First-principles data

amorphous MoO3, OH coverage 4.1 nm⁻² (native MoOx model), reaction O-H* + hexyne → O-(hexyne·H)* (hexyne = 3-hexyne), surface cell area 1.46 nm² by optB88-vdW//r2SCAN+rVV10 (remark: r2SCAN+rVV10 missed its lab check on barriers; one patch of a glass that a learned potential made) → Ea from the adsorbed state 0.66 eV, ETS − E(separated reactants) -0.05 eV
Si(111) with one H bonded to every outermost Si atom, etch step (*Si)GeCl3 + H(g) → *Si• + GeHCl3(g) (H• breaking the last Ge-Si back bond, from the Ge side), 1.15 nm² supercell by rev-vdW-DF2//r2SCAN+rVV10 (remark: r2SCAN+rVV10 missed its lab check on barriers; its electronic state is in doubt; semilocal DFT tends to lower or remove radicals' barriers; the saddle covers only a later part of the step) → Ea from the initial state of the path 0.25 eV, highest overall barrier between any state and a later state, with the desorption step counted 0.34 eV
otherwise H-terminated Si(110), reaction Cl* + H* → HCl(g) (recombinative desorption) at two top atoms that surface each other across a trough (Si-Cl and Ge-H), 1.25 nm² supercell by HSE06-D3(BJ)//r2SCAN+rVV10 (remark: r2SCAN+rVV10 missed its lab check on barriers) → Ea 2.71 eV, Eb,rev referenced to the adsorbed products 0.09 eV, energetic span δE, max(Ej − Ei) with state j after state i, desorption included 2.87 eV
α-cristobalite SiO2(101) with 4.9 single silanols per nm², etch step (*O)3Zr(OH) + HF(g) → (*O)3ZrF + H2O(g) (HF replacing OH; Zr in place of the reacting Si atom), 1.63 nm² cell by HSE06-D3(BJ)//r2SCAN+rVV10 with a CCSD(T) cluster correction (remark: r2SCAN+rVV10 missed its lab check on barriers; a barrierless path may exist; a higher saddle may lie on the way; the saddle covers only a later part of the step) → Ea from the start of the path 0.42 eV, relative TS energy (separated reactants = 0) -1.13 eV, maximum energy increase from any state to any later state along the reaction path, counting desorption 1.06 eV
bare W(110), reaction MoF6 → MoF5* + F* at a full inhibitor layer of acetic acid (bound by AcOH → C2H3O2* + ½ H2; 7.4 per nm²), 1.48 nm² cell by rev-vdW-DF2//r2SCAN+rVV10 (remark: not checked against measurements; a higher saddle may lie on the way; the adsorbed precursor is ionized, so this holds only at about one per cell; the inhibitors move aside, over an unknown barrier) → Ea from the adsorbed state 3.98 eV
clean TiN(100), etch step CCl4(g) → CCl3 (on 2 Ti) + Cl (on 1 Ti), where the CCl3 is held only through its Cl, with no bond from its C to the surface (CCl4 breaking its C-Cl bond), 1.16 nm² supercell by r2SCAN+rVV10 (remark: not checked against measurements; no saddle was found) → Ea from the initial state of the path 0.00 eV
BPSG (Si28B6P4O75 model, Si:B:P = 14:3:2), reaction P-O + H2O → P-OH + H-O of one molecule with one P-O bond, via the lowest-energy TS located among the bonds studied by rev-vdW-DF2 on r2SCAN+rVV10 geometries (remark: barely checked against measurements; the glass is a bond-switching model; probably about 0.2 eV too low, to judge by coupled cluster on molecules; a higher saddle may lie on the way; the H passes by way of another atom; includes the molecule's move from another atom, where it may react more easily) → reaction barrier measured from the molecule's most stable state beside the bond 1.15 eV
otherwise H-terminated Ge(110), reaction AsH3(g) → AsH2* + H* (dissociative adsorption) at two bonded surface atoms (bare Ge and bare Ge), 1.36 nm² supercell by HSE06-D3(BJ)//r2SCAN+rVV10 with a CCSD(T) cluster correction (remark: r2SCAN+rVV10 missed its lab check on barriers) → activation barrier from the adsorbed state 0.85 eV, saddle-point energy relative to the separated reactants 0.12 eV, reverse activation energy 2.07 eV